First-principles data

GaAlO3 (space group R3) by PBEsol → energy relative to the R32 order with 71% unlike pairs -4.313 meV/atom